First-principles data

interstitial H in amorphous In-Ga-Zn-O with an In:Ga:Zn atomic ratio of 1:4:1, mean over samples by DD-PBE0 + transition-state theory with r²SCAN prefactors (remark: a learned potential made the glass; the activation energy is too high, to judge by measurements) -> activation energy for defect diffusion (charge +1, 100–400 °C) 1.41 eV
amorphous InGaO_x (In/Ga = 1/1), Ga atom (neighbours O at 1.81, 1.84, 1.85 and 1.89 Å; nearest metal Ga at 3.08 Å; 4.64 Å from the defect) at an O vacancy (charge +1; the missing O was bonded to 3 Ga; nearest metals Ga at 2.0 Å, Ga at 2.0 Å, Ga at 2.4 Å, In at 3.4 Å and Ga at 3.7 Å) by LAK on r²SCAN geometries (remark: not checked against measurements; a learned potential made the glass; it may ionize in a larger cell; the isotropic part lacks core polarization; this form is never the stable one in HSE06) -> isotropic ⁶⁹Ga hyperfine interaction A_iso 126 MHz, ⁶⁹Ga principal hyperfine coupling (smallest in magnitude) 121 MHz, ⁶⁹Ga hyperfine tensor eigenvalue of second-largest magnitude 122 MHz, ⁶⁹Ga hyperfine tensor eigenvalue of greatest magnitude 134 MHz
bare Ru(0001) slab, N atom (in C6H18N3Sn; bonded to 2 C and Sn, and to Ru of the surface; one of 2 alike) of reacted Sn(NMe2)4 (split into C6H18N3Sn (on Ru) and C2H6N (on Ru)), coverage 0.99 per nm² by r²SCAN ΔSCF on r²SCAN+rVV10 geometries (remark: not checked against measurements; other products may be lower) -> N 1s binding energy shift with respect to N bound to 2 C and one Sn in gas-phase TDMASn after adding the work function of the adsorbate-free surface 0.08 eV, initial-state N 1s binding-energy shift vs. N bound to 2 C and Sn in Sn(NMe2)4(g), with the adsorbate-free surface's work function added 2.45 eV, final-state (screening) part of the N 1s shift (relative to N bonded to 2 C and Sn in gaseous Sn(NMe2)4, after adding the adsorbate-free surface's work function) -2.37 eV
4H-SiC(0001), with one H on each top Si atom, band of the bend of SiH bonded to three C (8 modes per cell) at the reacting site after the step Si-H* + MoO2Cl2 → Si-MoO2Cl* + HCl, 1.0 nm² cell by GGA-PBEsol (remark: not checked against measurements; the product may have lower forms; less sure, as it couples to atoms that were held; rough, from few k-points) -> sum of the two in-plane components of the infrared intensity per cell 2500 km/mol
amorphous HfO₂ film surface with an areal OH density of 6.7/nm², reaction O-H* + Ru(EtCp)2 → O-Ru(EtCp)* + EtCpH (Ru(EtCp)2 = bis(ethylcyclopentadienyl)ruthenium) at a full inhibitor layer of (dimethylamino)trimethylsilane (bound by SiMe3(NMe2) + H* → SiC3H9* + C2H7N; 2.5 per nm²), less one molecule per cell,, 1.19 nm² cell, gas at 10 Pa by transition-state theory on HSE06-D3(BJ)//r²SCAN+rVV10 (remark: not checked against measurements; from a constrained structure, not a true saddle; one patch of a glass that a learned potential made; with estimated vibrations) -> log10 of the net rate per site in s⁻¹ at 150 °C, ignoring competing reactions -19.8, log10 of the net rate per site in s⁻¹ at 250 °C, ignoring competing reactions -16.3, log10 of the net rate per site in s⁻¹ at 350 °C, ignoring competing reactions -14.0
Si, substitutional Br impurity, charge +1, no free-carrier scattering, 1e20 defects/cm³ by r²SCAN + T-matrix and Boltzmann transport (remark: this method missed its lab check on dopants that give free carriers; rough, as its electronic state depends on the k-points) -> mean phonon-defect scattering rate τ⁻¹ at a frequency of 1 THz 0.58 ns⁻¹, mean phonon-defect scattering rate τ⁻¹ at a frequency of 1.5 THz 5.6 ns⁻¹, mean phonon-defect scattering rate τ⁻¹ at a frequency of 2 THz 360 ns⁻¹, mean phonon-defect scattering rate τ⁻¹ at a frequency of 3 THz 70 ns⁻¹, mean phonon-defect scattering rate τ⁻¹ at a frequency of 4 THz 160 ns⁻¹, mean phonon-defect scattering rate τ⁻¹ at a frequency of 6 THz 110 ns⁻¹
gas-phase ion-pair formation e⁻ + tBuBr → CH3CBr(CH2)CH3⁺ (rearranged) + H⁻ + e⁻, parent molecule: tert-butyl bromide by r²SCAN-D4//ωB97X-D3(BJ) (remark: not checked against measurements) -> thermochemical reaction threshold ΔE(0 K) 10.26 eV
the asymmetric 51.7° grain boundary (6 -8 5)/(2 0 -1) (Σ25) in fluorite NiSi2 by GGA-PBEsol (remark: not checked against measurements) -> excess energy of the grain boundary per unit area 1.05 J m-2